substitutional Si at a site 3.7 Å below the Cu(110) surface / r2SCAN+rVV10 on rescaled rev-vdW-DF2 geometries (remark: the same calculation in rev-vdW-DF2 missed its lab check on pure metals) / substitution energy (Si taken from solid Si, Cu returned to solid Cu): -0.29 eV
P_Al in CoAl(110) (Al/Co-terminated, site depth 2.1 Å) / RPBE on rescaled rev-vdW-DF2 geometries (remark: the same calculation in rev-vdW-DF2 missed its lab check on pure metals) / substitution energy (P taken from gaseous PH3 minus 3/2 H2, Al returned to solid Al): 0.21 eV / segregation energy (from the like site 4.1 Å deep, negative if this site is favored): -0.48 eV